Computed values

| Formula | Symmetry | Case | Method | Remark | Result | measured |
|---|---|---|---|---|---|---|
| Cd4TeSe3 | P-43m | - | PBE+D3(BJ) | doubtful: it includes the strain energy of another functional's geometry | heat of formation -0.49 eV per atom | - |
| MgGeP2 (magnesium germanium phosphide) | Pna21, orthorhombic | (010) slab, 12.2 Å thick film | DFT-HSE06 | - | computed electronic band gap 2.16 eV | bulk MgGeP2 (sphalerite, F-43m): band gap = 2.0 eV |
| Co | Fm-3m | (001) surface, 7.0 Å film | PW91 | - | work function 4.64 eV | Co (fcc, Fm-3m): work function = 5 eV |
| (101) SrNi2Ge2 surface | I4/mmm, tetragonal | 7.7 Å thick film | DFT-PBEsol | - | surface energy σ 1.14 J m-2 | - |